Simulation summary

* Ga (010) on an A-type sesquioxide-structured La2O3 (0001) substrate: r²SCAN+rVV10 (remark: this method failed a lab check: a work of adhesion's change between two substrates) interfacial work of separation 0.93 J/m2, interfacial work of adhesion (bounded above by 2γ of the metal) 0.93 J/m2, Young's contact angle 107 °
* hexagonal NbN (10-10)/LaMg (110): r²SCAN+rVV10 interfacial work of separation 2.48 J/m2, shortest interfacial contact distance 2.30 angstrom, work function difference (NbN minus LaMg) 2.20 eV